First-principles data

With transition-state theory on optB88-vdW//r2SCAN+rVV10, we obtain for the reaction C6H18NSi2* + H2O → SiMe3(NHSiMe3) + OH* at a full inhibitor layer of hexamethyldisilazane (bound by SiMe3(NHSiMe3) → Si2C6H18N* + ½ H2; 1.9 per nm²) on clean Ru(0001) surface (surface cell area 1.57 nm², p = 10 Pa) (remark: r2SCAN+rVV10 missed its lab check on layers' densities and losses) an Ea(from adsorbed state, 250 °C) in the Arrhenius rate law of 0.70 eV, a decadic logarithm of the rate coefficient in s⁻¹ for reaction out of the adsorbed state at 250 °C of 6.7, a lg(k_rev/s⁻¹), T = 250 °C of 5.2, an Arrhenius activation energy for product desorption into the gas phase at 250 °C of 1.04 eV, a lg(k_des/s⁻¹) for gaseous product desorption, T = 250 °C of 7.4 and a base-10 logarithm of the reactive sticking coefficient, 250 °C of -6.2.

Calculations on the reaction N-H* + MoO2Cl2 → N-MoO2Cl* + HCl at a full inhibitor layer of butyltrihydroxysilane (bound by Si(nBu)(OH)3 + NH2* → SiC4H11O3* + NH3; 3.4 per nm²), less one molecule per cell, on amorphous Si3N4 film surface with NH2 and NH site densities of 4.3 and 4.3 nm⁻², respectively (surface cell area 1.16 nm², p = 10 Pa) with transition-state theory on rev-vdW-DF2//r2SCAN+rVV10 (remark: not checked against measurements; an unconfirmed saddle; its edge-sharing tetrahedra may be unusually reactive; one patch of a glass that a learned potential made; the reference layer relaxed to a lower form; the slab has a lower form; with estimated vibrations) yield an Ea(from adsorbed state, 400 °C) in the Arrhenius rate law of 0.30 eV, a decadic logarithm of the rate coefficient in s⁻¹ for reaction out of the adsorbed state at 400 °C of 11.0 and a base-10 logarithm of the reactive sticking coefficient, 400 °C of -2.2.

Calculations on the reaction [C5H13O2Si]* + Ru(tmm)(CO)3 → [C5H13O2Si]Ru(tmm)(CO)2* + CO (Ru(tmm)(CO)3 = tricarbonyl(trimethylenemethane)ruthenium) at a full inhibitor layer of trimethoxy(propyl)silane (bound by Si(nPr)(OMe)3 + H* → SiC5H13O2* + CH4O; 2.5 per nm²) on amorphous HfO2 with 6.7 OH per nm² (1.19 nm² cell, gas at 10 Pa) with transition-state theory on optB88-vdW//r2SCAN+rVV10 (remark: not checked against measurements; one patch of a glass that a learned potential made; with estimated vibrations) yield an Ea(from adsorbed state, 250 °C) in the Arrhenius rate law of 1.71 eV, a decadic logarithm of the rate coefficient in s⁻¹ for reaction out of the adsorbed state at 250 °C of -3.3, a lg(k_rev/s⁻¹), T = 250 °C of 12.0 and a base-10 logarithm of the reactive sticking coefficient, 250 °C of -15.5.

Calculations on the reaction O-H* + Ru(tmm)(CO)3 → O-Ru(CO)3(tmm·H)* (Ru(tmm)(CO)3 = tricarbonyl(trimethylenemethane)ruthenium) on dried amorphous SiO2, with strained, exposed Si and 1.4 free OH per nm² (1.45 nm² cell, gas at 10 Pa) with transition-state theory on r2SCAN+rVV10 (remark: this method missed its lab check on sticking probabilities; a lower path may exist; one patch of a glass that a learned potential made; the saddle covers only part of the step; the saddle may be that of another motion; the slab has a lower form) yield an Ea(from adsorbed state, 250 °C) in the Arrhenius rate law of 0.87 eV, a base-10 logarithm of the Arrhenius A factor for reaction from the adsorbed precursor state in s⁻¹ at 250 °C of 12.7, a decadic logarithm of the rate coefficient in s⁻¹ for reaction out of the adsorbed state at 250 °C of 4.3, a lg(k_rev/s⁻¹), T = 250 °C of 3.1 and a log10 of the one-way (forward) rate per site in s⁻¹ at 250 °C, with no reverse reaction of -3.5.

With transition-state theory on rev-vdW-DF2//r2SCAN+rVV10, we obtain for the reaction MoCp2H2 → MoH(C5H5)2* + H* (MoCp2H2 = bis(cyclopentadienyl)dihydridomolybdenum) on bare W(110) (1.13 nm² cell, gas at 10 Pa) (remark: this method missed its lab check on sticking probabilities; the adsorbed molecule has a nearly broken bond) an Ea(from adsorbed state, 250 °C) in the Arrhenius rate law of 0.36 eV and a decadic logarithm of the rate coefficient in s⁻¹ for reaction out of the adsorbed state at 250 °C of 10.2.

Calculations on the reaction MoO2Cl2 → MoO2Cl* + Cl* at a full inhibitor layer of acetylacetone (enol) (bound by Hacac → C5H7O2* + ½ H2; 3.4 per nm²), less one molecule per cell, on bare TiN(100) (1.78 nm² cell, gas at 10 Pa) with transition-state theory on optB88-vdW//r2SCAN+rVV10 (remark: not checked against measurements; from a constrained structure, not a true saddle; its electronic state is in doubt; the adsorbed precursor is ionized, so this holds only at about one per cell; the rate leaves out the wait in a deeper state, so may be far too fast; the top may be a constrained point on the way into the layer; with estimated vibrations) yield an Ea(from adsorbed state, 400 °C) in the Arrhenius rate law of 0.22 eV and a decadic logarithm of the rate coefficient in s⁻¹ for reaction out of the adsorbed state at 400 °C of 10.5.

Calculations on the reaction O-H* + Ru(EtCp)(dmpd) → O-Ru(EtCp)* + Hdmpd (Ru(EtCp)(dmpd) = (2,4-dimethylpentadienyl)(ethylcyclopentadienyl)ruthenium) on amorphous Al2O3 surface with an OH density of 7.2 nm⁻² (surface cell area 1.11 nm², p = 10 Pa) with transition-state theory on HSE06-D3(BJ)//r2SCAN+rVV10 (remark: r2SCAN+rVV10 missed its lab check on sticking probabilities; crowded by its periodic images; one patch of a glass that a learned potential made; the slab has a lower form) yield an Ea(from adsorbed state, 250 °C) in the Arrhenius rate law of 1.42 eV, a decadic logarithm of the rate coefficient in s⁻¹ for reaction out of the adsorbed state at 250 °C of -2.1, a lg(k_rev/s⁻¹), T = 250 °C of 9.7 and a base-10 logarithm of the reactive sticking coefficient, 250 °C of -8.3.